Simulation summary

formula	symmetry	system	functional	remark	result
InSc2S4	I41/amd	Se(S) defect, 1/16 substitution	r²SCAN	-	energy of substitution 0.4 eV
Al5Rh2Hf(100) slab	I4/mmm	slab thickness = 6.1 Å	HSE06	-	calculated bandgap energy 0.0 eV
ZrPbO3(110) slab	P21/c	slab thickness = 8.7 Å	MS-PBEl	-	calculated bandgap energy 2.3 eV
V2Pt3	I4/mmm	(110) surface, 7.6 Å film	HSE06	-	work function Φ 4.9 eV
VMoS3Se	Cm	2D sheet, layer count 1	r2SCAN+D3(BJ)	doubtful	work function Φ 6.0 eV
PbMgSe2	R3m	-	mBEEF	-	electron effective mass 0.39 m₀
PdLaGe2Si(100) slab	I4mm	slab thickness = 8.9 Å	GGA-PBEsol	-	density of electronic states g(E) within roughly 0.2 eV on either side of the Fermi level 0.358 states/eV per atom
Al5P3Sb2(100) slab	Imm2	slab thickness = 4.1 Å	HSE06	-	calculated lowest direct band-gap energy E_dir 2.646 eV